ZnIrLa, film, in (112̄0) orientation,, roughly 11 angstroms thick by r²SCAN => work function Φ 3.4 eV
Ga4AlSb5 [I-4m2], (100) surface, 8.7 Å film by HISS => calculated band gap 1.4 eV [experiment: Al0.2Ga0.8Sb (alloy, F-43m): band gap = 0.94 eV (300 K, cast ingot, p-type 8.6e17 to 2.8e18 cm-3, optical)]
Ir₄LaGe₆, film, in (001) orientation,, film thickness ~9 Å, plane indexed on the ordered lattice, Sn replacing the outermost Ge atoms by GGA-PBEsol => density of states within about 0.2 eV of the Fermi energy 0.551 states/eV per atom
SnPb₂S₃ [Immm, #71], (001) slab, 6.2 Å thick film by GGA-PBEsol => surface energy γ 0.6 J/m2
Al₃InAs₂Sb₂ [R3m, #160] by GGA-PBEsol => calculated smallest direct gap 0.381 eV
Mo₃Ti, film, in (010) orientation,, t_film ≈ 9 Å, surface ∥ parent {110}_cubic, outermost Ti → Nb by HSE => work function Φ 4.6 eV
AgAl4 [I4/m] by GGA-PBEsol => density of states within about 0.4 eV of the Fermi energy 0.374 states/eV per atom
β-VLi₃F₆, neutral F vacancy (site 1 of 9), periodic cell with 60 atoms by PBEsol+SOC => total spin magnetic moment of the cell 13 Bohr magnetons, maximum site-projected spin moment 2.275 Bohr magnetons, largest orbital moment magnitude on any atom 0.170 Bohr magnetons